First-principles data

r²SCAN+rVV10 run on Na₂PbSeTe [Cmcm, no. 63] finished: electron density of states mass = 0.37 m_e, effective density of conduction states at 300 K = 5.6e+18 per cm³, distance to the next conduction band = 0.04 eV, hole mass = 0.23 m_e, hole density of states mass = 0.76 m_e, effective density of valence states at 300 K = 1.7e+19 per cm³